Simulation summary

the reaction cyclo[CCCHCHCH]* → CHCHCHCC* on Al-terminated Al3Ta(110) by harmonic transition-state theory on RPBE//rev-vdW-DF2 => log10(kf/s⁻¹) at 200 °C -1.8, log10(kf/s⁻¹) at 300 °C 0.8, log10(kf/s⁻¹) at 400 °C 2.7, decadic logarithm of the backward rate coefficient in s⁻¹ at 300 °C 2.0
Re(0001) bearing 1.0 terrace Cl per nm², etch step *ReCl4 + *Cl → ReCl5(g) (the Re is an adatom, and takes Cl from the terrace), surface area of 1.05 nm² per cell by r2SCAN+rVV10 (remark: the open-shell product is less sure) => ZPE correction to ΔEr to the separated products -0.01 eV